DFT results

[PdCl3(H2O)]⁻ anion in water, SP-4 geometry, singlet spin state by B3LYP-D4/C-PCM with 12 explicit outer waters → Pd–Cl bond length (avg.) 2.338 Å, average Pd–Ow bond distance 2.077 Å, hydrogen-bond number NHB (donor: solute, acceptor: outer waters) 2, number of solute–outer water hydrogen bonds with the solute as acceptor 5